Computed values

| Crystal | Case | Method | Remark | Result |
|---|---|---|---|---|
| N2O adsorbed on α-cristobalite SiO2(101) with 2.4 OSiMe3 and 2.4 OH per nm² | coverage 0.61 per nm², intact | rev-vdW-DF2//r2SCAN+rVV10 | not checked against measurements; one of several forms of this termination; at best metastable, as a reacted form is lower in r2SCAN+rVV10 | adsorption energy (negative if bound) -0.31 eV |
| amorphous InGaZnO4 (cooled at 3 K/ps) | O atom (bonded to 2 Ga and 1 Zn; 2.99 Å from the defect) at an O vacancy holding two H (charge 0; as two H on metals; the missing O was bonded to 1 In, 1 Ga and 1 Zn; nearest metals Zn at 2.1 Å, In at 2.1 Å, Zn at 2.7 Å, Ga at 3.0 Å and Ga at 3.1 Å) | LAK on r2SCAN geometries | such values missed their lab check; a learned potential made the glass | quadrupole coupling C_Q of ¹⁷O -4.83 MHz |
| α-Si₃N₄ | sodium at an interstitial site (Naᵢ), using elemental reference phases for the atomic chemical potentials | hybrid DFT (HSE06) | a lower state may be missing; not checked against measurements | formation energy with Fermi level in mid gap -0.06 eV; most stable charge with Fermi level in mid gap 1 e; formation energy with Fermi level at valence band top (charge +1) -3.13 eV |
| two-atom system of uncharged Pd and Hg in free space | lowest-lying state found, measured from the free-atom dissociation limit | scalar-relativistic r2SCAN | not checked against measurements | interaction energy (0.9 Å apart) 468.1 eV; interaction energy (1 Å apart) 297.2 eV; interaction energy (1.1 Å apart) 192.0 eV; interaction energy (1.2 Å apart) 125.7 eV; interaction energy (1.3 Å apart) 82.23 eV; interaction energy (1.4 Å apart) 53.54 eV |
| reaction RuCp2* → Ru(cyclo[CCHCHCHCH])(Cp)* + H* on Ru(0001) precovered with 7.5 H per nm² | simulation cell of 1.59 nm² in the surface plane | harmonic transition-state theory on r2SCAN+rVV10//rev-vdW-DF2 | the same calculation in rev-vdW-DF2 missed its lab check on clean surfaces' barriers; any barrier to entering the layer is left out; may be too fast, as any rise to the separated fragments isn't counted | log10 of the reaction probability per collision from the gas (300 °C, if the layer doesn't block it) 0.0 |
| amorphous phase of In-Ga-Zn-O with 1:1:2 cation stoichiometry | O atom (bonded to 1 In, 1 Ga and 2 Zn at 1.89 to 2.15 Å), quenched, defect-free, sample ID 2 | DFT (r2SCAN) | such values missed their lab check; a learned potential made the glass | quadrupole coupling C_Q of ¹⁷O 2.45 MHz; field-gradient asymmetry η 0.53 |
| AlAs | lithium interstitial migration, path: the lowest for long-range travel, charge +1 | DFT-PBEsol | not checked against measurements | lowest principal value of the saddle's elastic dipole less the ground state's orientation average (positive if it expands the crystal) -0.6 eV; middle principal value of the saddle's elastic dipole less the ground state's orientation average (positive if it expands the crystal) 1.8 eV; highest principal value of the saddle's elastic dipole less the ground state's orientation average (positive if it expands the crystal) 1.8 eV |
| Si | germanium at a substitutional site (Ge_Si), neutral, defect concentration 1 × 10²⁰ cm⁻³ | HSE06 (partly with r2SCAN force constants) + T-matrix and Boltzmann transport | the same calculation in r2SCAN missed its lab check | mean phonon-defect scattering rate from the mass change alone (1 THz) 0.071 ns⁻¹; mean phonon-defect scattering rate from the mass change alone (1.5 THz) 0.43 ns⁻¹; mean phonon-defect scattering rate from the mass change alone (2 THz) 1.8 ns⁻¹; mean phonon-defect scattering rate from the mass change alone (3 THz) 35 ns⁻¹; mean phonon-defect scattering rate from the mass change alone (4 THz) 80 ns⁻¹; mean phonon-defect scattering rate from the mass change alone (6 THz) 38 ns⁻¹ |